Compound; Symmetry; System; Theory; Remark; Result
ZnO (zinc oxide); -; substitutional Pt on the Zn site, charge +2, spin 1, about C3v symmetry, nucleus: O with 1 Pt at 2.01 Å and 3 Zn at 2.02 to 2.07 Å, 2.01 Å from the atom with the most spin, mean of 3 alike; DD-PBE0 on HSE06 geometries; the ground state is unsure; "isotropic ¹⁷O hyperfine constant A_iso -27.2 MHz; ¹⁷O dipolar hyperfine coupling T (A∥ = a_iso + 2T) 11.7 MHz; oxygen-17 quadrupole coupling constant (QCC) -5.77 MHz; Voronoi atomic spin population ρ 0.277 electrons"
InGaZnO4; P2/m; Al on Zn's site next to N on O's site, Ga and Zn ordered in rows, charge +1, spin 1/2, on the O site with 2 Ga and 2 Zn at a mean 2.03 Å, about Cs symmetry, nucleus: O with 2 Ga at 1.89 to 2.17 Å and 2 Zn at 1.96 to 1.99 Å, 2.81 Å from the atom with the most spin, mean of 2 alike; DD-PBE0 on HSE06 geometries; -; "isotropic ¹⁷O hyperfine constant A_iso -11.0 MHz; ¹⁷O dipolar hyperfine coupling T (A∥ = a_iso + 2T) -5.18 MHz; Voronoi atomic spin population ρ 0.027 electrons"
4H-silicon carbide; -; O–N defect pair (O_i–N_i), 4H polytype, charge +2, spin 1/2, about Cs symmetry, nucleus: O with 1 C at 1.43 Å and 2 Si at 1.71 to 1.74 Å, part of the defect, 2.11 Å from the atom with the most spin; PBEsol on HSE06 geometries; -; "isotropic ¹⁷O hyperfine constant A_iso 0.17 MHz; ¹⁷O dipolar hyperfine coupling T (A∥ = a_iso + 2T) -2.80 MHz; oxygen-17 quadrupole coupling constant (QCC) 8.37 MHz; Voronoi atomic spin population ρ 0.017 electrons"
alpha-quartz SiO2; P3221; Ga on Si's site next to N on O's site, charge -1, spin 1/2, about C1 symmetry, nucleus: O with 2 Si at 1.60 to 1.62 Å, 2.68 Å from the atom with the most spin; HSE06; -; "isotropic ¹⁷O hyperfine constant A_iso -4.38 MHz; ¹⁷O dipolar hyperfine coupling T (A∥ = a_iso + 2T) -1.33 MHz; oxygen-17 quadrupole coupling constant (QCC) -5.28 MHz; EFG asymmetry parameter η 0.29; Voronoi atomic spin population ρ 0.006 electrons; site-projected net spin of s character (PAW sphere) 0.001 electrons"